First-principles data

At the r2SCAN meta-GGA level, Mg on Hf's site next to Ti on Hf's site in monoclinic HfO2 [P21/c] (charge 0, atom: Ti with 6 O at 1.92 to 2.30 Å, part of the defect) shows a net Bader charge on Ti in the ground state of 2.29 e.
At the r2SCAN+rVV10 level, the reaction 1/2 H2(g) → H(surface) on H adsorbed on clean Rh(100), coverage 13.9 nm⁻² (1.15 nm^2 surface supercell) (remark: this method missed its lab check; its electronic state is in doubt; r2SCAN+rVV10's magnetism here may be an artefact) shows a mean energy change of the reaction on going from zero to this coverage of -0.61 eV and an average reaction energy from 10.5 per nm² to this coverage of -0.56 eV.
At the DD-PBE0 on HSE06 geometries level, C on N's site next to Li on Al's site in wurtzite AlN [P63mc] (charge 0, spin 1/2, about Cs symmetry) (remark: this charge is never the stable one) shows a net unpaired spin on all aluminum atoms combined of 0.15 electrons, a net unpaired spin on all carbon atoms combined of 0.59 electrons, a net unpaired spin on all lithium atoms combined of 0.00 electrons and a net unpaired spin on all nitrogen atoms combined of 0.26 electrons.
At the LAK on r2SCAN geometries level, a Ga atom (bonded to 4 O; 3.03 Å from the defect) at an O vacancy (charge +2; the missing O was bonded to 1 In and 3 Ga; nearest metals Ga at 2.2 Å, Ga at 2.3 Å, Ga at 2.3 Å, In at 2.7 Å and Ga at 3.0 Å) in amorphous In-Ga-O with In:Ga = 1:1 (remark: such values missed their lab check; a learned potential made the glass) shows a ⁷¹Ga NMR quadrupolar coupling parameter C_Q of -13.1 MHz.